According to HSE, a fluorine–fluorine defect pair (F_O–F_O) in alpha-quartz germanium dioxide (P3₁21, No. 152) (charge -1, spin 1/2, about C1 symmetry, nucleus: Ge with 3 O at 1.81 to 1.82 Å and 1 Ge at 2.67 Å, 2.67 Å from the atom with the most spin) (remark: this charge is never the stable one) has a ⁷³Ge quadrupolar coupling constant of 46.9 MHz, a quadrupolar asymmetry parameter ηQ of 0.25, a net unpaired spin inside the atomic Voronoi polyhedron of 0.288 electrons, a spin-up minus spin-down s occupation in the atom's PAW sphere of 0.173 electrons and a p contribution to the site's PAW-sphere spin magnetisation of 0.069 electrons.
According to PBEsol on HSE06 geometries, a fluorine–germanium defect pair (Fᵢ–Ge_Zr) in baddeleyite (zirconia) (charge 0, spin 1/2, about C1 symmetry, nucleus: Ge with 4 O at 1.80 to 1.83 Å, part of the defect, 3.57 Å from the atom with the most spin) (remark: a lower, rearranged state exists) has a ⁷³Ge quadrupolar coupling constant of -30.8 MHz and a net unpaired spin inside the atomic Voronoi polyhedron of 0.000 electrons.